DFT results

HSE06 predicts that AcOBr(1 0 0) surface in P4/nmm (film 8.5 angstroms in thickness) has a mean nearest-neighbour (NN) spacing of 2.681 angstrom, a slab thickness between the outermost nuclei of 6.620 angstrom and a minimum interatomic distance of 2.346 angstrom.
r²SCAN+D3(BJ)-ATM gives SrLaTeSe in R3m a density of states within about 0.4 eV of the Fermi energy of 0.464 states/eV per atom.
HSE06 gives Sr2Ca2MgIn3 in R3m a formation energy of -0.39 eV atom⁻¹.
r²SCAN+rVV10 gives Bi substituting for Se in Sr2Mn2OSe2F2 in I4/mmm (1 in 8) (remark: doubtful: it includes the strain energy of another functional's geometry) an energy of substitution of 3.22 eV.
r2SCAN predicts that SrCa2Cu3O6 in C2/m has a density of states within about 0.4 eV of the Fermi energy of 0.180 states/eV per atom, a Voigt–Reuss–Hill shear modulus of 73.18 GPa, an E_VRH of 185.1 GPa, a mixing energy relative to SrCuO2 and CaCuO2 in the P4/mmm structure of 9.858 meV atom⁻¹, a ν_H of 0.264 and a polycrystalline P-wave velocity of 6.647 km/s.
HSE06 predicts that Hf2Cr3Si in P63/mmc has a density of states within about 0.4 eV of the Fermi energy of 0.643 states/eV per atom.
r²SCAN+SOC gives the point defect Bi_{Pb} (site 4 of 4) in MgPb4S2Se3 in Cm (1 of 12 replaced) a computed E_gap (HOMO-LUMO) of 0.000 eV.
r2SCAN predicts that a neutral Pt interstitial in Y6PtIn2 in P-62m (27-atom cell) has a greatest distance moved by any host atom of 0.591 angstrom.
HSE06 gives CoPdNi3(0 1 0) surface in Cm (film 3.8 angstroms in thickness) (remark: doubtful: the cells may be in different spin or electronic states, so their differences needn't come from the stated change) a density of states within about 0.2 eV of the Fermi energy of 0.164 states/eV per atom, a DOS spin polarization near E_F of 21.38 % and a maximum atom-resolved spin moment of 2.383 μB.
AM05 predicts that CoNiAs(10-10) surface in P-62m (film 15.6 angstroms in thickness) has a computed energy band gap of 0.00 eV.
LDA predicts that the point defect As_{N} in ScZrN2 in R-3m (1 of 14 replaced) has a density of states within about 0.4 eV of the Fermi energy of 0.251 states/eV per atom.
WC gives Co2GaGe2(0001) surface in P-3m1 (film 18.9 angstroms in thickness) a density of states within about 0.2 eV of the Fermi energy of 0.398 states/eV per atom.
HSE06 gives the point defect V_{P}^{0} (4-fold site) in Sr3Ag2Zn2P4 in P-3m1 (33 atoms/cell) a density of states within about 0.4 eV of the Fermi energy of 0.121 states/eV per atom.
r2SCAN predicts that the point defect F_{i}^{0} in MgVF6 in R-3 (32-atom cell, chemical potentials of the pure elements) (remark: doubtful: the run may have ended in a false, metastable or unconverged electronic or spin state) has an E_form of -1.20 eV.
r2SCAN predicts that the (100) surface of BaGa in I4/mmm (7.3 Å film) has a surface energy γ of 0.64 J m-2.
r²SCAN+SOC gives the point defect Se_{i}^{0} in La2AsSe in P4/mmm (32 atoms/cell) a density of states within about 0.4 eV of the Fermi energy of 0.343 states/eV per atom.